According to GW (G0W0@r2SCAN), BaCuTeF (P4/nmm, #129) has a calculated band gap of 2.22 eV. Experimentally, it has a band gap of 2.3 eV (298 K, bulk sample).

According to r2SCAN with spin–orbit coupling, CrFe5 (Cmmm) has an orbital moments (spins along a, Cr) of -0.019 μB and an orbital moments (spins along c, Cr) of -0.015 μB.

According to r2SCAN with spin–orbit coupling, LaSe2 (P4/nmm, #129) (remark: The undoped crystal's own electrons and holes change the coefficient by 10 μV/K or more up to 10²⁰ per cm³ at 300 K, up to 10²¹ at 600 K and up to 10²¹ at 900 K, and the second set's often at heavier doping and lower temperature too. Those values hang on the overlap, and on giving electrons and holes the same relaxation time. r2SCAN can close a real gap) has a undoped Seebeck coefficient (a, 300 K) of 1 μV/K and a undoped Seebeck coefficient (a, 900 K) of 2 μV/K.

According to r2SCAN meta-GGA, TiCoNiPt (Pmmm, #47) has a field gradient's asymmetry (Ti) of 0.03.

According to r2SCAN with spin–orbit coupling, LaV4Fe8 (I4/mmm, #139) has an orbital moments (spins along c, La) of -0.014 μB and an orbital moments (spins along a, La) of -0.006 μB.

At the r2SCAN with spin–orbit coupling level, VMnAs (Pnma, #62) shows an orbital moments (spins along b, Mn) of 0.023 μB and an orbital moments (spins along a, Mn) of 0.023 μB.

According to HSE06 hybrid DFT, interstitial Cu in amorphous Sc2O3 (mean over sites) (remark: this method failed its lab check; a learned potential made the glass) has a transition level above valence band (+3/+1) of 1.61 eV and a transition level below conduction band (+3/+1) of 3.87 eV.

According to HSE06 hybrid DFT, Ca6ON2F3 (C2/m, #12) has a calculated band gap of 1.28 eV.

At the r2SCAN meta-GGA level, Mg2Rh9Ir (P4/mmm) shows a quadrupole coupling size (Ir) of 51.4 MHz and a highest NQR line (Ir) of 25.7 MHz.

According to r2SCAN+rVV10, BaCuPuSe3 (Cmcm, #63) has a band centre from the valence band top (filled shells, Pu 5f) of -0.91 eV, an electrons per atom (filled shells, Se 4p) of 4.8 and a band centre from the valence band top (filled shells, Se 4p) of -3.26 eV.

At the r2SCAN with spin–orbit coupling level, MnGeOSe (P4/nmm, #129) shows an orbital moments (spins along c, Mn) of 0.013 μB and an orbital moments (spins along [110], Mn) of 0.008 μB.

According to r2SCAN+rVV10, CoAl(110)/β-NaFeO2-structured LiGaO2(100) (remark: this method failed its lab check) has a work of separation of 1.18 J/m², a work of adhesion (at most twice the metal's surface energy) of 1.18 J/m² and a contact angle of 124 degrees.

At the r2SCAN with spin–orbit coupling level, manaksite (KNaMnSi4O10) shows a magnetic anisotropy constant of 0.020 MJ/m³ and a magnetic anisotropy energy of 0.029 meV per magnetic atom.

According to r2SCAN meta-GGA, MnRh2Ir (I4/mmm, #139) has a field gradient Vzz (Mn) of 0.23 ×10²¹ V/m², a quadrupole coupling size (Mn) of 1.80 MHz and a highest NQR line (Mn) of 0.540 MHz.

According to r2SCAN+rVV10, Cs6I5 (C2/m, #12) has a nearest neighbours (Cs–I) of 3.83 Å.

At the r2SCAN meta-GGA level, LaNbSi (P4/nmm, #129) shows a formation energy of -0.61 eV/atom.